Computed values

[PBEsol] PbHfO3 (lead hafnate) in #99: heat of formation = -2.65 eV per atom
[PBEsol] AuAgSn2 in #51: heat of formation = -0.11 eV per atom
[MACE-MPA-0 (machine-learned potential)] Ga3AlN2SbP in #6, 2 + 2 superlattice: heat of formation = -0.24 eV per atom
[PW91] Cs2CdPbF6 in #166, 2 + 2 superlattice (remark: doubtful: it includes the strain energy of another functional's geometry): heat of formation = -2.49 eV per atom
[PBE] ZnPbHg2S2Te2 in #156, 3 + 3 superlattice: heat of formation = -0.23 eV per atom
[AM05] ZrTaN2 in #12: heat of formation = -1.72 eV per atom
[r2SCAN] SrGe2 (strontium digermanide) in #191 (remark: doubtful: it includes the strain energy of another functional's geometry): heat of formation = -0.46 eV per atom
[SevenNet-0 (machine-learned potential)] rhombohedral perovskite BiAlO3: heat of formation = -2.12 eV per atom
[PBEsol] Al4SbAsBi2 in #115, 3 + 3 superlattice: heat of formation = -0.04 eV per atom
[PBE] HfTiTaNbN4 in #3, 2 + 2 superlattice: heat of formation = -1.46 eV per atom
[optB88-vdW] Lu2Au2SnGe in #156, 2 + 2 superlattice: heat of formation = -0.69 eV per atom
[PBEsol] YAl2Si2 in #164: heat of formation = -0.41 eV per atom